Simulation summary

- fragmentation of surface-bound Ir(cyclo[C(CHCH3)CHCHCHCH]) into Ir and cyclo[C(CHCH3)CHCHCHCH] adsorbates on the (110) face of IrAl (Al/Ir-terminated): optB88-vdW//rev-vdW-DF2 (remark: this method puts whole depositions too far uphill) reaction energy (each species adsorbed separately) 0.64 eV
- rhombohedral NaSnS2 [R-3m], r2SCAN-relaxed structure: LAK + Boltzmann transport with a constant mean free path (remark: not checked against measurements; the lattice has imaginary phonons at 295 K in one or more functionals) transverse orbital magnetoresistance Δρ/ρ (averaged over three axes, with field times mean free path at 100 T nm) 0.31 %, transverse orbital magnetoresistance Δρ/ρ (averaged over three axes, with field times mean free path at 1000 T nm) 19 %, longitudinal orbital magnetoresistance Δρ/ρ (averaged over three axes, with field times mean free path at 100 T nm) 0.23 %, longitudinal orbital magnetoresistance Δρ/ρ (averaged over three axes, with field times mean free path at 1000 T nm) 12 %
- gaseous WOF4(OMe2), name: (dimethyl ether)tetrafluorooxotungsten: B2GP-PLYP-D3(BJ)//ωB97X-D3(BJ) (remark: not checked against measurements) vertical ionization energy 11.51 eV, adiabatic ionization energy (the cation is in loosely held pieces) 10.52 eV, vertical electron affinity 1.05 eV, adiabatic electron affinity 1.67 eV, anion vertical detachment energy 2.29 eV
- Si3N4/GaN stack with interfaces on the polar GaN faces, N atom (bonded to 2 Si at 1.69 Å with an angle of 131°; 4.8 Å from the defect's centre; 1.6 Å into the amorphous Si3N4 from the interface at the N face (000-1) of GaN) at an N vacancy (charge -1; 5.5 Å into the amorphous Si3N4 from the interface at the Ga face (0001) of GaN) in a stack: r²SCAN ΔSCF on HSE06 geometries (remark: atoms' shifts narrowly missed their lab check; one small model of the interface; includes a wider rearrangement of the stack; atoms move off their sites; a bond of the stack has broken; includes this model's interface dipole) core-level N 1s binding-energy shift (relative to the mean line inside the GaN without the defect) -1.23 eV
- orthorhombic Pd2B [Pnnm]: HSE06 (remark: not checked against measurements) ballistic conductance per area (across the (001) plane) 0.411 ×10¹⁵ S/m², ballistic conductance per area (across the (100) plane) 0.568 ×10¹⁵ S/m², ballistic conductance per area (across the (010) plane) 0.847 ×10¹⁵ S/m², ballistic conductance per area (across the (110) plane) 0.683 ×10¹⁵ S/m², ballistic conductance per area (across the (101) plane) 0.500 ×10¹⁵ S/m², ballistic conductance per area (across the (011) plane) 0.529 ×10¹⁵ S/m²
- hydrogenated amorphous silicon carbonitride (a-SiCN:H, 39 at.% H, Si36N22C28H54 cell), one NH3 molecule, diffusion bottleneck in a single cell, its center 1.9 Å from the closest atom of the guest-free glass, closest contact d(N–H) = 2.02 Å: transition-state theory on r²SCAN+rVV10 (remark: not checked against measurements; the glass is a bond-switching model; may hold only below about 10^4 Pa; uncertain by an order of magnitude or more; a real film may be far more permeable) log10 of the permeability in mol/(m s Pa) (that cell's, dilute gas, 25 °C) -20.1
- TiO2 in the rutile structure with Ge occupying 1 of the Ti sites in 8 formula units, film orientation: (110), biaxial strain: -2%, SG: C2/m, axes: ideal rutile cell, a ≤ b, T: 0 K, single domain, constant strain: LDA (remark: the same calculation in r2SCAN+rVV10 missed its lab check; for one orientation of the dopants; undoped rutile TiO2 comes out much too soft) permittivity between fields of ±1 MV/cm (normal to the film) 72.7, polarization induced by 1 MV/cm (normal to the film) 6.35 μC/cm², energy density stored at 1 MV/cm (normal to the film) 3.20 J/cm³
- bare Ru(0001), reaction [C3H9OSi]* + Hf(NMe2)4 → NMe2* + [C3H9OSi]Hf(NMe2)3* (Hf(NMe2)4 = tetrakis(dimethylamido)hafnium) at a full inhibitor layer of methoxytrimethylsilane (bound by SiMe3(OMe) → SiC4H11O* + ½ H2; 2.5 per nm²), 1.57 nm² cell, gas at 10 Pa: transition-state theory on r²SCAN+rVV10 (remark: not checked against measurements; from a constrained structure, not a true saddle; the product can fall back, so it assumes a further step that takes 1 s; with estimated vibrations) log10 of the net rate per site in s⁻¹, ignoring competing reactions (150 °C) -21.1, log10 of the net rate per site in s⁻¹, ignoring competing reactions (250 °C) -20.9, log10 of the net rate per site in s⁻¹, ignoring competing reactions (350 °C) -20.7